| crystal | symmetry | system | functional | result |
|---|---|---|---|---|
| tetragonal SrCaCo4C4 | I422 | - | r2SCAN+rVV10 | DOS near EF (about ±0.2 eV) 0.520 states/eV per atom |
| tetragonal K2IrBr5 | P4/mmm | - | DFT-LDA | DOS near EF (about ±0.2 eV) 0.496 states/eV per atom |
| orthorhombic ScMoN2 | Pmm2 | - | r²SCAN | DOS near EF (about ±0.2 eV) 0.662 states/eV per atom; avg. Fermi velocity vF 2.206 10⁵ m/s |
| monoclinic Ca3MgGe6 | Pm | - | HSE | DOS near EF (about ±0.2 eV) 0.102 states/eV per atom |
| trigonal HfPtSe2Te2 | P3m1 | - | DFT-LDA | DOS near EF (about ±0.2 eV) 0.184 states/eV per atom |
| Ruddlesden-Popper Sr2MoO4 | - | +2% [001] uniaxial strain, lateral dimensions fixed | GGA-PBEsol | DOS near EF (about ±0.2 eV) 0.332 states/eV per atom; elastic strain energy 3.646 meV per atom; longitudinal stress in uniaxial tension (+) or compression (−) 4.470 GPa |
| monoclinic Nb6Cr | C2/m | biaxially strained by +2% in the (010) plane | GGA-PBEsol | DOS near EF (about ±0.2 eV) 1.260 states/eV per atom; elastic strain energy 8.907 meV per atom; direction-averaged in-plane stress σip (positive for tension) 4.528 GPa |
| Mg2Y6N | Fm-3m | - | TASK | DOS near EF (about ±0.2 eV) 0.544 states/eV per atom |